Computed values

Formula	System	Theory	Remark	Result
InGaZnO<sub>4</sub> in the amorphous phase	O atom (bonded to 1 In, 1 Ga and 2 Zn; 2.62 Å from the defect) at interstitial H (charge -1; as H on metal; nearest metals Zn at 1.7 Å, Ga at 1.8 Å, Zn at 2.7 Å, Ga at 2.9 Å and Zn at 3.0 Å)	LAK on r2SCAN geometries	such values missed their lab check; a learned potential made the glass; usually not the lowest form at this charge	¹⁷O quadrupolar coupling constant C_Q 2.32 MHz
bare Mo(110) slab	reaction toluidine → C7H8N* + H* (by C-H scission; toluidine = p-toluidine), simulation cell cross-section 1.12 nm²	r2SCAN+rVV10	-	d<sub>TS</sub>(C–H) of the bond cleaved in the reaction 1.42 angstrom; lower bound on the imaginary frequency along the reaction coordinate at the transition state 727 1/cm; zero-point vibrational energy (ZPVE) correction to the transition-state energy vs separated reactants -0.20 eV
gaseous Co(MeCp)	name: (methylcyclopentadienyl)cobalt	ωB97X-D3(BJ)	-	zero-point vibrational energy 3.027 eV
reaction Mo(N(CH3)2)2(NH2)* + H* → Mo(N(CH3)2)(NH2)* + HN(CH3)2* on Mo/N-terminated β-Mo2N(001)	-	harmonic transition-state theory on r2SCAN+rVV10//rev-vdW-DF2	the same calculation in rev-vdW-DF2 missed its lab check on barriers; the saddle is only one stage's, and another may be higher; DFT didn't follow the whole path	log10 of the forward reaction rate per site in s⁻¹ at unit coverages and 200 °C -5.0; log10 of the forward reaction rate per site in s⁻¹ at unit coverages and 300 °C -1.8; log10 of the forward reaction rate per site in s⁻¹ at unit coverages and 400 °C 0.4; log10 of the backward rate constant in site⁻¹ s⁻¹ at 300 °C and unit coverages -0.1
gas-phase dissociation Ti(NMe2)(OH)2⁻ → Ti(OH)2 + NMe2⁻	-	ωB97M-V//ωB97X-D3(BJ)	not checked against measurements; a ground state's spin is unsure	E<sub>diss</sub> at 0 K 3.05 eV
monoclinic zirconia	Mg replacing Zr (Mg<sub>Zr</sub>), charge -1, spin 1/2, about C1 symmetry, nucleus: O with 2 Zr at 1.97 to 2.09 Å and 1 Mg at 2.02 Å, 2.81 Å from the atom with the most spin	hybrid DFT (HSE06)	this charge is never the stable one	principal component of A(¹⁷O) with the smallest absolute value -0.54 MHz; ¹⁷O A-tensor eigenvalue of intermediate magnitude -0.60 MHz; oxygen-17 hyperfine interaction tensor eigenvalue farthest from zero -9.14 MHz; A<sub>iso</sub>^core(¹⁷O) 2.14 MHz
wurtzite CoO(0001) with 5.7 bridging OH per nm² (a model of cobalt's native oxide)	reaction C6H6N* + H2 → aniline + H* at a full inhibitor layer of aniline (bound by aniline + OH* → C6H6N* + H2O; 3.6 per nm²), 1.40 nm² cell, gas at 10 Pa	transition-state theory on rev-vdW-DF2//r2SCAN+rVV10	r2SCAN+rVV10 missed its lab check on layers' densities and losses; includes a rearrangement of the surface; the reference surface relaxed to a lower form; the surface rearranged as it relaxed; this method nearly closes the oxide's gap	Arrhenius parameter E<sub>a</sub> for the rate constant from the adsorbed state at 250 °C 0.55 eV; base-10 logarithm of the unimolecular rate constant from the adsorbed state in s⁻¹ at 250 °C 5.8
a single Ru adatom on Ta(110) with Ir in a quarter of its top layer	-	r2SCAN+rVV10	the added element's arrangement is assumed	shortest adatom–Ta bond length at the saddle point of the hop with the lowest activation energy 2.34 angstrom; h<sub>TS</sub> of the easiest hop (zero at the clean surface's outermost atom) 1.78 angstrom; atoms-in-molecules (AIM) charge at the saddle point of the minimum-barrier hop -0.73 e; magnitude of the adatom's Hirshfeld spin moment at the transition state of the lowest-barrier hop 0.00 μ_B